Calculations on the reaction Hf(NMe2)4 → Hf(NMe2)3* + NMe2* (dissociative adsorption) on clean GaAs(110) (cell cross-section 1.35 nm² parallel to the surface) with r²SCAN+rVV10 yield a length of the new Hf-As bond in the product of 2.76 Å and a length of the new N-Ga bond in the product of 1.87 Å.